Formula	Symmetry	Case	Method	Remark	Result
wurtzite GaN	No. 186	magnesium–iron defect pair (MgGa–FeGa), charge -1, spin 5/2, about Cs symmetry, nucleus: N with 3 Ga at 1.94 Å and 1 Fe at 1.98 Å, 1.98 Å from the atom with the most spin, mean of 2 alike	r2SCAN on HSE06 geometries	in a test radical the isotropic part was over 25% off the all-electron value	a_iso(¹⁴N) 6.13 MHz; ¹⁴N anisotropic hyperfine constant b (A∥ = a + 2b) 1.06 MHz
W(110)/w-Al0.67Sc0.33N(0001)/W(110) capacitor in short circuit	-	8 cation planes thick, ordered alloy with zigzag chains of the rarer cation, bcc W strained to fit the film, abrupt single-domain model, with 2/3 N added for each outermost cation at its top interface, polarized toward the top interface	r2SCAN+rVV10	not checked against measurements	out-of-plane polarization ratio P_mid-film/P_bulk 105 %
polar orthorhombic HfO2 (No. 29) with La on 6.25% of cation sites, filling adjacent cation planes perpendicular to the b axis one after another, and compensating vacancies on 1.56% of O sites	-	free of stress, Hf30La2O63 per cell, coherent 180° polarization switching through the tetragonal (t) phase	r2SCAN+rVV10	the tetragonal structure is distorted	average anion displacement relative to the cations 0.533 Å; average dynamical charge per anion along the switching path -1.94 e
reaction Co(iPr-amd)2* → Co(CH3CH(CH3)NC(CH2)NCH(CH3)CH3)(iPr-amd)* + H* on Si-terminated CoSi2(111) precovered with 6.1 H per nm²	-	1.49 nm² cell, iPr-amd: N,N'-diisopropylacetamidinate	harmonic transition-state theory on rev-vdW-DF2	this method missed its lab check on clean surfaces' barriers; may be too fast, as any rise to the separated fragments isn't counted	log10(k_1/s⁻¹), forward step, T = 200 °C 5.6; log10(k_1/s⁻¹), forward step, T = 300 °C 6.9; log10(k_1/s⁻¹), forward step, T = 400 °C 7.8
reaction Rh(acac)(cod)* → Rh(cyclo[CH2CH2CHCHCH2CHCHCH])(acac)* + H* on Rh(111) precovered with 23.5 B per nm²	-	1.57 nm² cell, acac: acetylacetonate, cod: 1,5-cyclooctadiene	optB88-vdW//rev-vdW-DF2	the same calculation in rev-vdW-DF2 missed its lab check on clean surfaces' barriers; the layer has a lower arrangement that the search missed; the surface itself rearranges; the search may have missed a lower arrangement of the layer	saddle-point energy with respect to the gaseous reactant -0.90 eV
Co(CH2CHCH2)(CO)3 on Co/Si-terminated CoSi(100) in the presence of preadsorbed hydrogen (15.4 × 10¹⁴ atoms/cm²)	-	periodic surface cell of 1.56 square nanometres	optB88-vdW//rev-vdW-DF2	the same calculation in rev-vdW-DF2 missed its lab check on clean surfaces; an adsorbed state may be short-lived	E_ad (negative = bound) -0.75 eV; shift in adsorption energy vs. the clean surface (positive if weaker) 1.19 eV
amorphous Ga-Zn-O with Ga:Zn = 1:5	-	O atom (bonded to 4 Zn; 2.77 Å from the defect) at an O vacancy holding two H (charge +2; as one H on metal and a hydroxyl; the missing O was bonded to 4 Zn; nearest metals Zn at 1.9 Å, Zn at 2.0 Å, Zn at 2.4 Å, Zn at 2.7 Å and Zn at 3.5 Å)	LAK on r2SCAN geometries	such values missed their lab check; a learned potential made the glass	¹⁷O quadrupolar coupling constant C_Q 4.08 MHz
HfZrO4	P21	interstitial Au, an ordered alloy	HSE06	a lower state may be missing; spin-orbit coupling matters here, and is left out; the carriers may be the host's own; less sure for a partly filled d or f shell; a charge may not be stable; the host's gap may be too narrow; this method missed its lab check	transition level (+4/+3) above E_v 0.29 eV; transition level (+4/+3) below E_c 5.44 eV